Simulation summary

* Ba-Ca compound Ba₅Ca (Amm2): optB88-vdW density of states within about 0.4 eV of the Fermi energy 1.560 states/eV per atom
* Hf-Ni-Al compound HfNi₄Al₃ (P4/mmm), Pb-for-Al substitution (site 3 of 3), 1/12 substitution: mBEEF density of states within about 0.4 eV of the Fermi energy 0.507 states/eV per atom
* silver tin selenide (Ag₄Sn₃Se₈) (R3̄m), neutral antisite Ag on the Sn sublattice, simulation box of 30 atoms: LDA density of states within about 0.4 eV of the Fermi energy 0.347 states/eV per atom
* Co-Ag-Cu compound Co₆AgCu (C2/m), neutral vacancy on the Ag sublattice, simulation box of 32 atoms: r2SCAN density of states within about 0.4 eV of the Fermi energy 0.837 states/eV per atom, DOS spin polarization near EF -70.72 %, M_tot per cell 45.53 Bohr magnetons, largest atomic spin magnetic moment 1.991 Bohr magnetons
* Fe2MnSnN (P4/mmm), Cu substituting for Fe, 1 in 12: vdW-DF2 (remark: doubtful) density of states within about 0.4 eV of the Fermi energy 0.939 states/eV per atom, DOS spin polarization near EF -17.82 %, M_tot per cell 12.72 Bohr magnetons, largest atomic spin magnetic moment 1.302 Bohr magnetons
* Ti-Nb-Al compound TiNb₁₂Al₃ (Pmmm), neutral vacancy on the Nb sublattice (site 2 of 5), simulation box of 32 atoms: r2SCAN density of states within about 0.4 eV of the Fermi energy 0.979 states/eV per atom
* calcium palladium gallium phosphide (Ca₂Pd₇GaP₃) (I4̄m2): HSE06 density of states within about 0.4 eV of the Fermi energy 0.308 states/eV per atom
* Ca₅NbN₄F₂ (Amm2): HSE06 density of states within about 0.4 eV of the Fermi energy 0.182 states/eV per atom
* iridium palladium nickel silicide (IrPd₃Ni₄Si₈) (Cm): HSE06 density of states within about 0.4 eV of the Fermi energy 0.215 states/eV per atom
* Pd-Au compound Pd₈Au (I4/mmm), neutral vacancy on the Pd sublattice (next to 2 Au and 10 Pd), simulation box of 27 atoms: HSE06 density of states within about 0.4 eV of the Fermi energy 1.140 states/eV per atom
* Ni2Au2In (C2/c), Pb substituting for In, 1 in 6: r2SCAN density of states within about 0.4 eV of the Fermi energy 0.627 states/eV per atom
* titanium sulfide (TiS₂) (P3̄m1), Cu-for-Ti substitution, 1/9 substitution: HSE06+D3(BJ) density of states within about 0.4 eV of the Fermi energy 0.197 states/eV per atom, DOS spin polarization near EF 13.15 %, M_tot per cell 2.149 Bohr magnetons, largest atomic spin magnetic moment 0.564 Bohr magnetons
* Y2Fe3Al (R-3m), Zr substituting for Y, 1 in 8: HSE06 density of states within about 0.4 eV of the Fermi energy 0.559 states/eV per atom, DOS spin polarization near EF -15.03 %, M_tot per cell 24.19 Bohr magnetons, largest atomic spin magnetic moment 2.850 Bohr magnetons
* CsCl-type RuSi, Pb-for-Si substitution, 1/16 substitution: HSE06 density of states within about 0.4 eV of the Fermi energy 0.122 states/eV per atom
* La₆Ni₆Au₆Sn₁₁Sb (Cmm2): r²SCAN+SOC density of states within about 0.4 eV of the Fermi energy 0.393 states/eV per atom
* Sr-Cu compound Sr₅Cu₃ (Fmmm): r2SCAN density of states within about 0.4 eV of the Fermi energy 0.667 states/eV per atom